First-principles data

With r2SCAN+rVV10, we obtain for a surface O atom (bonded to Hf, and to Hf of the adsorbate; accepting an H bond from O; level with the adsorbate-free surface's top heavy atom) beside the adsorbed product of the step O-Hf(NMe2)3* + H2O → O-Hf(NMe2)2(OH)* + HNMe2 (earlier: Hf(NMe2)4 binds at O-H and loses NMe2 as HNMe2) on hydroxylated monoclinic HfO2(-111), with 2.3 terminal OH and 2.3 bridging OH per nm² (coverage 0.76 per nm²) (remark: the product may have lower forms) a bond length O-Hf of 2.04 Å, a bond length O-Hf (to the adsorbate) of 1.93 Å and a hydrogen-bond length from H to its acceptor (accepted from O) of 1.90 Å.